Crystal  Functional  Remark  Migration barrier of the pair of substitutional W and a vacancy on Ru sites (along [-12-1-3]) [eV]  Migration barrier of the pair of substitutional W and a vacancy on Ru sites (in the plane, perpendicular to [-12-1-3]) [eV]  Migration barrier of the W interstitial or interstitialcy (along [-12-1-3]) [eV]  Migration barrier of the W interstitial or interstitialcy (in the plane, perpendicular to [-12-1-3]) [eV]
W diffusion along the (21-31) twin boundary in hcp Ru  PBEsol  the same calculation in r2SCAN missed its lab check  2.11  2.11  1.62  2.12